When Ca3Zn3Si (C2/m) is calculated with r2SCAN meta-GGA, the rigidity modulus is 26.3 GPa, the elastic modulus is 66.3 GPa, the negative ratio of transverse to axial strain is 0.26, the calculated density is 3.52 g/cm3, the hydrostatic bulk modulus is 45.7 GPa and the elastic anisotropy index Aᵁ is 0.23.
When Ag2P2O5F2 (C2/c) is calculated with r2SCAN+rVV10, the rigidity modulus is 11.4 GPa, the elastic modulus is 31.3 GPa, the negative ratio of transverse to axial strain is 0.37, the calculated density is 4.58 g/cm3, the hydrostatic bulk modulus is 36.2 GPa and the elastic anisotropy index Aᵁ is 1.3.
When YScHg (P21/m) is calculated with r2SCAN meta-GGA, the rigidity modulus is 29.9 GPa, the elastic modulus is 78.5 GPa, the negative ratio of transverse to axial strain is 0.31, the calculated density is 7.29 g/cm3, the hydrostatic bulk modulus is 69.3 GPa and the elastic anisotropy index Aᵁ is 1.2.
When NaB3H8 (Pmn21) is calculated with r2SCAN+rVV10, the rigidity modulus is 10.2 GPa, the elastic modulus is 26.0 GPa, the negative ratio of transverse to axial strain is 0.27, the calculated density is 1.10 g/cm3, the hydrostatic bulk modulus is 18.4 GPa and the elastic anisotropy index Aᵁ is 0.36.
When Sc4TeSe3 (Pmmm) is calculated with r2SCAN meta-GGA, the rigidity modulus is 41.0 GPa, the elastic modulus is 105 GPa, the negative ratio of transverse to axial strain is 0.28, the calculated density is 5.21 g/cm3, the hydrostatic bulk modulus is 80.5 GPa and the elastic anisotropy index Aᵁ is 1.9.
We ran r2SCAN meta-GGA on YAu4Zn2Al (R-3m) and found that its rigidity modulus is 32.1 GPa, its elastic modulus is 87.7 GPa, its negative ratio of transverse to axial strain is 0.37, its calculated density is 11.9 g/cm3, its hydrostatic bulk modulus is 104 GPa and its elastic anisotropy index Aᵁ is 1.1.
When BaCuFeF7 (Cc) is calculated with r2SCAN+U, the rigidity modulus is 28.1 GPa, the elastic modulus is 73.8 GPa, the negative ratio of transverse to axial strain is 0.31, the calculated density is 4.91 g/cm3, the hydrostatic bulk modulus is 65.0 GPa and the elastic anisotropy index Aᵁ is 0.60.
When SrLa2Mn2O7 (I4/mmm) is calculated with r2SCAN+U, the rigidity modulus is 75.1 GPa, the elastic modulus is 194 GPa, the negative ratio of transverse to axial strain is 0.29, the calculated density is 6.24 g/cm3, the hydrostatic bulk modulus is 158 GPa and the elastic anisotropy index Aᵁ is 0.13.
When TaVCo (Amm2) is calculated with r2SCAN meta-GGA, the rigidity modulus is 83.7 GPa, the elastic modulus is 222 GPa, the negative ratio of transverse to axial strain is 0.32, the calculated density is 11.7 g/cm3, the hydrostatic bulk modulus is 208 GPa and the elastic anisotropy index Aᵁ is 0.08.
When FeCo4Zn (Cmmm) is calculated with r2SCAN meta-GGA, the rigidity modulus is 85.3 GPa, the elastic modulus is 221 GPa, the negative ratio of transverse to axial strain is 0.29, the calculated density is 8.68 g/cm3, the hydrostatic bulk modulus is 178 GPa and the elastic anisotropy index Aᵁ is 2.7.
When CaSc2MoO6 (P1) is calculated with r2SCAN+U, the rigidity modulus is 70.3 GPa, the elastic modulus is 185 GPa, the negative ratio of transverse to axial strain is 0.31, the calculated density is 4.35 g/cm3, the hydrostatic bulk modulus is 163 GPa and the elastic anisotropy index Aᵁ is 0.17.
We ran r2SCAN meta-GGA on V4AuAlC2 (P-6m2) and found that its rigidity modulus is 117 GPa, its elastic modulus is 293 GPa, its negative ratio of transverse to axial strain is 0.25, its calculated density is 7.74 g/cm3, its hydrostatic bulk modulus is 197 GPa and its elastic anisotropy index Aᵁ is 0.04.
We ran r2SCAN meta-GGA on La4Ni2Al5 (P2/m) and found that its rigidity modulus is 17.4 GPa, its elastic modulus is 47.6 GPa, its negative ratio of transverse to axial strain is 0.36, its calculated density is 5.13 g/cm3, its hydrostatic bulk modulus is 56.6 GPa and its elastic anisotropy index Aᵁ is 3.8.
In the lab, Li2O (Fm-3m) shows a Young's modulus of 140 GPa (ceramic), a density of 2 g/cm³ (293 K) and a bulk modulus of 89 GPa (room temperature or extrapolated to static limit). When antifluorite Li2O is calculated with r2SCAN meta-GGA, the rigidity modulus is 76.0 GPa, the elastic modulus is 177 GPa, the negative ratio of transverse to axial strain is 0.16, the calculated density is 2.08 g/cm3, the hydrostatic bulk modulus is 87.1 GPa and the elastic anisotropy index Aᵁ is 0.23.
When Y2ScAs3 (P-3m1) is calculated with r2SCAN meta-GGA, the rigidity modulus is 57.7 GPa, the elastic modulus is 141 GPa, the negative ratio of transverse to axial strain is 0.22, the calculated density is 5.32 g/cm3, the hydrostatic bulk modulus is 84.3 GPa and the elastic anisotropy index Aᵁ is 0.38.
When La2Ge (P-62m) is calculated with r2SCAN meta-GGA, the rigidity modulus is 21.8 GPa, the elastic modulus is 56.7 GPa, the negative ratio of transverse to axial strain is 0.30, the calculated density is 6.30 g/cm3, the hydrostatic bulk modulus is 48.0 GPa and the elastic anisotropy index Aᵁ is 0.07.